Relaxed structures from a DFT study of the aqueous cleavage of the Si-O bond of Si(CH3)2-O in the ring Si(CH3)2O(SiH2O)2 (a cluster model of a low-k organosilicate) by H3PO4; 3 further explicit waters

They can include metastable forms and fragments. Learned potentials proposed many of the starting structures.

The reactants' complex (2 C, 19 H, 10 O, 1 P and 3 Si atoms, singlet), relaxed in B3LYP-D4 in a continuum of water:
35
pbc="F F F"
C -1.419 2.597 3.104
Si -1.321 1.583 1.564
C -2.953 1.001 0.932
O -0.321 0.266 1.838
Si 1.271 0.009 1.51
O 1.695 1.016 0.259
Si 0.916 2.348 -0.366
O -0.536 2.454 0.382
O -0.622 -0.744 -1.253
P -0.51 -1.355 -2.699
O -1.738 -1.287 -3.52
O -0.036 -2.848 -2.532
O 0.652 -0.52 -3.36
O 2.209 -3.085 -1.246
O 2.832 -0.467 -1.858
O -1.636 -2.115 0.721
H -2.017 3.507 2.932
H -0.413 2.901 3.437
H -1.894 2.022 3.915
H -3.441 0.343 1.669
H -3.615 1.864 0.753
H -2.838 0.447 -0.011
H 2.091 0.354 2.688
H 1.472 -1.388 1.094
H 1.722 3.548 -0.066
H 0.747 2.161 -1.817
H -1.052 -1.327 -0.549
H 1.506 -0.468 -2.831
H 0.824 -2.979 -2.004
H 2.067 -3.148 -0.289
H 2.57 -2.179 -1.391
H 3.674 -0.153 -2.224
H 2.625 0.115 -1.097
H -1.339 -1.52 1.435
H -1.171 -2.952 0.879

The products' complex (2 C, 19 H, 10 O, 1 P and 3 Si atoms, singlet), relaxed in B3LYP-D4 in a continuum of water:
35
pbc="F F F"
C 1.418 -2.039 -2.155
Si 1.559 -0.922 -0.696
C 2.496 -1.593 0.743
O 2.179 0.523 -1.181
Si 2.507 2.038 -0.657
O 1.775 2.319 0.774
Si 0.562 2.435 1.867
O -0.899 2.637 1.133
O -1.27 0.529 -1.988
P -1.417 -0.279 -0.663
O -2.027 -1.627 -1.146
O -2.201 0.424 0.401
O 0.018 -0.579 -0.102
O -1.102 3.066 -1.624
O -2.433 -3.268 0.772
O -2.677 -1.241 2.564
H 2.418 -2.27 -2.555
H 0.823 -1.572 -2.955
H 0.934 -2.987 -1.868
H 2.489 -0.876 1.58
H 3.543 -1.788 0.462
H 2.049 -2.538 1.092
H 3.964 2.177 -0.459
H 2.006 2.992 -1.668
H 0.814 3.644 2.675
H 0.546 1.204 2.684
H -1.178 1.547 -1.88
H -2.201 -2.324 -0.404
H -1.441 1.822 0.942
H -0.973 3.122 -0.65
H -0.309 3.464 -2.015
H -3.258 -3.768 0.673
H -2.593 -2.627 1.514
H -3.564 -1.089 2.924
H -2.559 -0.555 1.867

An intermediate (2 C, 19 H, 10 O, 1 P and 3 Si atoms, singlet), relaxed in B3LYP-D4 in a continuum of water:
35
pbc="F F F"
C -2.12 0.973 -0.214
Si -0.278 1.132 -0.49
C 0.432 2.72 -1.165
O 0.747 -0.208 -0.484
Si 2.212 -0.567 0.128
O 2.579 0.561 1.283
Si 1.566 1.698 1.941
O 0.086 1.443 1.285
O 0.674 -1.375 -3.451
P -0.762 -0.854 -2.959
O -1.623 -0.673 -4.303
O -1.326 -1.931 -2.094
O -0.658 0.557 -2.428
O -1.012 -0.711 2.359
O 0.829 -1.688 3.87
O -1.293 -2.45 0.542
H -2.649 1.543 -0.993
H -2.425 1.352 0.771
H -2.447 -0.073 -0.303
H 0.358 3.536 -0.431
H -0.079 3.026 -2.088
H 1.5 2.582 -1.408
H 2.174 -1.909 0.748
H 3.252 -0.507 -0.921
H 1.497 1.497 3.404
H 2.097 3.04 1.62
H 1.18 -0.723 -3.965
H -1.814 -1.506 -4.765
H 1.555 -2.025 3.32
H -1.148 -1.392 1.579
H -0.64 0.157 1.985
H -0.291 -1.104 2.972
H 1.23 -0.988 4.411
H -2.119 -2.944 0.664
H -1.279 -2.188 -0.42

A reactant or product on its own (2 C, 13 H, 7 O, 1 P and 3 Si atoms, singlet), relaxed in B3LYP-D4 in a continuum of water:
26
pbc="F F F"
C 0.739 2.957 -0.663
Si -0.277 1.426 -0.529
C -2.103 1.666 -0.499
O 0.156 0.379 -1.719
Si 0.216 -1.192 -2.165
O -0.722 -2.103 -1.179
Si -1.314 -2.656 0.235
O -0.11 -2.836 1.37
O 0.094 0.642 0.925
P 1.336 0.364 1.827
O 1.819 1.502 2.63
O 2.381 -0.177 0.755
O 0.924 -0.839 2.746
H 0.512 3.644 0.168
H 0.521 3.477 -1.61
H 1.815 2.721 -0.637
H -2.394 2.331 0.33
H -2.62 0.702 -0.372
H -2.443 2.121 -1.443
H -0.318 -1.31 -3.535
H 1.61 -1.67 -2.078
H -1.946 -3.964 -0.021
H -2.229 -1.666 0.827
H 0.535 -3.556 1.276
H 3.277 -0.336 1.1
H 0.54 -1.63 2.26
